1. CsS (101) [Immm] deposited on lithium bromide (100) [Fm-3m]: r2SCAN+rVV10 work of separation per unit area 0.252 J/m2, shortest distance across the interface 2.41 angstrom, interfacial dipole -1.79 eV
2. titanium dioxide (110) [P42/mnm] deposited on niobium iron antimonide (110) [F-43m]: r2SCAN+rVV10 work of separation per unit area 1.27 J/m2, shortest distance across the interface 1.93 angstrom, interfacial dipole 0.816 eV